First-principles data

* interstitial H near the interface of orthorhombic HfO2(100) on amorphous SiO2, 0.7 Å into the amorphous SiO2 from interface 1, bonded to 1 O at charge +1, bonded to 1 Si at charge -1: HSE06 hybrid DFT (remark: one site in one model; this method missed its lab check) thermodynamic transition level (+1/-1) with respect to the valence band maximum of orthorhombic HfO2 4.10 eV, (+1/-1) charge transition level relative to the o-HfO2 CBM, measured downward 1.93 eV, (+1/-1) charge transition level above the VBM of amorphous SiO2 4.64 eV, (+1/-1) charge transition level below the CBM of amorphous SiO2 2.83 eV
* O vacancy near the o-HfO2(100)/a-Al2O3 interface, orthorhombic HfO2, 4.6 Å from interface 2, Hf CN = 3: HSE06 hybrid DFT (remark: one site in one model; a metastable level; this method missed its lab check) thermodynamic transition level (0/-1) with respect to the valence band maximum of orthorhombic HfO2 5.47 eV, (0/-1) charge transition level relative to the o-HfO2 CBM, measured downward 0.56 eV, (0/-1) charge transition level above the VBM of amorphous Al2O3 4.92 eV, (0/-1) charge transition level below the CBM of amorphous Al2O3 0.52 eV, thermodynamic transition level (-1/-2) with respect to the valence band maximum of orthorhombic HfO2 5.14 eV, (-1/-2) charge transition level relative to the o-HfO2 CBM, measured downward 0.89 eV